DFT (PBEsol) run on MgGa (space group P-6m2), (11-20) surface, 7.9 Å film finished: electronic DOS in a window of about ±0.2 eV centered on the Fermi energy = 0.424 states/eV per atom
DFT (r2SCAN) run on TiCo3 (space group P63/mmc), (0001) surface, 10.3 Å film (remark: doubtful) finished: electronic DOS in a window of about ±0.2 eV centered on the Fermi energy = 0.821 states/eV per atom, spin polarization near the Fermi level = -72.51 %, max. atomic spin moment ms = 1.579 μB
DFT (PBEsol) run on tetragonal SrRhGe3 (space group I4mm), (100) surface, 6.6 Å film finished: electronic DOS in a window of about ±0.2 eV centered on the Fermi energy = 0.500 states/eV per atom
TASK run on orthorhombic Nb8Fe (space group Fmmm) finished: electronic DOS in a window of about ±0.2 eV centered on the Fermi energy = 0.926 states/eV per atom
WC run on tetragonal Ti5Mn4Fe (space group P4/mmm) finished: electronic DOS in a window of about ±0.2 eV centered on the Fermi energy = 0.933 states/eV per atom, spin polarization near the Fermi level = -67.21 %, max. atomic spin moment ms = 1.121 μB
DFT-LDA run on Al finished: electronic DOS in a window of about ±0.2 eV centered on the Fermi energy = 0.405 states/eV per atom, average electron speed at the Fermi level = 14.30 10⁵ m/s
DFT (r2SCAN) run on tetragonal InSn2Sb (space group I-42d) finished: electronic DOS in a window of about ±0.2 eV centered on the Fermi energy = 0.030 states/eV per atom
BEEF-vdW run on monoclinic SrY4Se5 (space group C2/m), (110) surface, 7.7 Å film finished: electronic DOS in a window of about ±0.2 eV centered on the Fermi energy = 0.624 states/eV per atom